Task: estimate the hybrid DFT (HSE06) result for the In-Al pair (InSi–AlSi) in diamond cubic Si (Fd-3m) (charge -1, spin 1/2, about C3v symmetry, nucleus: Si with 4 Si at 2.34 to 2.36 Å, 6.17 Å from the atom with the most spin, mean of 3 alike) (remark: the isotropic part lacks core polarization).
Answer: principal ²⁹Si hyperfine value (smallest in size) -12.4 MHz, principal ²⁹Si hyperfine value (middle in size) -13.1 MHz and principal ²⁹Si hyperfine value (largest in size) -22.0 MHz